First-principles data

monoclinic Hf2TiNi3PdAs4 (Pm, monoclinic) by r²SCAN -> states at the Fermi level 0.16 per eV per atom
NiRhPtZn (I-4m2) by r²SCAN -> states at the Fermi level 0.48 per eV per atom
Ca6Pd2Si (P-62m) by r²SCAN -> states at the Fermi level 0.60 per eV per atom
tetragonal Fe2Co4Ge2C (I4/mmm, tetragonal) by r²SCAN -> states at the Fermi level 0.23 per eV per atom
tetragonal CsV2OS2 (P4/mmm, tetragonal) by r²SCAN -> states at the Fermi level 0.22 per eV per atom
monoclinic bismuth scandium telluride (BiSc6Te5) (C2/m, monoclinic) by r2SCAN+rVV10 -> states at the Fermi level 0.67 per eV per atom
Ca5AgGa4 (P4/mmm) by r²SCAN -> states at the Fermi level 0.45 per eV per atom
tetragonal Nb-Pt-Zn compound NbPt12Zn3 (P4/mmm, tetragonal) by r²SCAN -> states at the Fermi level 0.70 per eV per atom
orthorhombic CeRu2CP (Cmcm, orthorhombic) by r²SCAN -> states at the Fermi level 0.42 per eV per atom
rhombohedral Au2SiSb (R-3m, rhombohedral) by r²SCAN -> states at the Fermi level 0.37 per eV per atom
Ir4SnSi3 (Pm) by r²SCAN -> states at the Fermi level 0.48 per eV per atom
CaMgGa6 (Pmm2) by r²SCAN -> states at the Fermi level 0.31 per eV per atom
LiAcPd2Ge2 (P-3m1) by r²SCAN -> states at the Fermi level 0.40 per eV per atom
orthorhombic Sc-Ni compound Sc5Ni2 (Ibam, orthorhombic) by r²SCAN -> states at the Fermi level 0.89 per eV per atom
monoclinic lanthanum aluminum germanide (La8Al3Ge9) (C2/m, monoclinic) by r²SCAN -> states at the Fermi level 0.41 per eV per atom
L21 Co2TiAl by r²SCAN -> states at the Fermi level 0.25 per eV per atom
tetragonal Ni-Au-Ga compound NiAuGa4 (P4/mmm, tetragonal) by r²SCAN -> states at the Fermi level 0.32 per eV per atom
orthorhombic La-Sc-Ru compound LaSc5Ru6 (Immm, orthorhombic) by r²SCAN -> states at the Fermi level 0.50 per eV per atom
tetragonal hafnium cobalt germanide (Hf4CoGe) (P4/mcc, tetragonal) by r²SCAN -> states at the Fermi level 1.13 per eV per atom
hcp Sm (P63/mmc) by r²SCAN -> states at the Fermi level 1.20 per eV per atom
cubic Ta8CN7 (Fm-3m, cubic) by r²SCAN -> states at the Fermi level 0.40 per eV per atom
Sc8Co2In (Imm2) by r²SCAN -> states at the Fermi level 0.53 per eV per atom
tetragonal Sr-Sn compound Sr2Sn3 (P4/mbm, tetragonal) by r²SCAN -> states at the Fermi level 0.47 per eV per atom
EuVSi2O7 (C2) by r2SCAN+U -> states at the Fermi level 0.25 per eV per atom
orthorhombic Nb-V-W compound NbV6W (Amm2, orthorhombic) by r²SCAN -> states at the Fermi level 1.27 per eV per atom
orthorhombic Ca-Mg-Ag compound Ca3Mg9Ag2 (Immm, orthorhombic) by r²SCAN -> states at the Fermi level 0.53 per eV per atom
Rh5In3 (Cmmm) by r²SCAN -> states at the Fermi level 0.66 per eV per atom
cubic Zr-Co-Ni compound ZrCoNi4 (F-43m, cubic) by r²SCAN -> states at the Fermi level 0.62 per eV per atom
hexagonal yttrium iridium germanide (Y6IrGe2) (P-62m, hexagonal) by r²SCAN -> states at the Fermi level 0.58 per eV per atom
orthorhombic hafnium zirconium selenide (Hf2ZrSe) (Cmcm, orthorhombic) by r²SCAN -> states at the Fermi level 0.48 per eV per atom
orthorhombic Sc-Ti-Au compound ScTiAu6 (Pmm2, orthorhombic) by r²SCAN -> states at the Fermi level 0.34 per eV per atom
Pd2Cu5Si (Pbam) by r²SCAN -> states at the Fermi level 0.30 per eV per atom